When AgCuAl2 (P63mc) is calculated with DFT-HSE06, the theoretical band gap is 0.0 eV.